First-principles data

With ωB97M-V/SMD//B3LYP-D4 with no outer waters, we obtain for the aqueous [Sn(H$_{3}$SiO$_{4}$)$_{2}$(H$_{2}$O)$_{2}$] complex (seesaw, singlet, ligand bound by 2 O, protonated at O ×6; ligand, in any protonation state: silicate) a net atomic charge of tin from intrinsic atomic orbitals of 1.13 e, an average H$_{3}$SiO$_{4}$ ligand charge (IAO) of -0.72 e, an average IAO charge per water ligand of 0.15 e and a most positive H atomic charge (IAO) of 0.430 e.